Formula, Symmetry, Case, Functional, Work function [eV], experiment
monoclinic Ni-Sn compound Ni3Sn4(001) surface, "C2/m, #12", 5.0 Å thick film, LDA, 4.63, -
anti-CdI2-type Ti2O, P-3m1, "(10-10) surface, 12.9 Å film", optB86b-vdW, 3.81, -
monoclinic Ni-Al compound NiAl3(010) surface, "C2/m, #12", 6.9 Å thick film, rev-vdW-DF2, 4.39, -
AlB2-type MoB2(11-20) surface, -, 9.1 Å thick film, r2SCAN, 5.34, -
NiAs-type CrSb(11-20) surface, -, 5.9 Å thick film, PBE, 4.28, -
PdNiSi2, Pmc21, "(010) surface, 5.8 Å film", PBEsol, 4.35, -
bcc W(110) surface, -, 11.2 Å thick film, LDA+SOC, 5.09, "work function 5.1 eV ((110) face, clean metal, UV photoelectron spectroscopy)"
Ni2CuSn, Ama2, "(100) surface, 6.5 Å film", RPBE, 4.36, -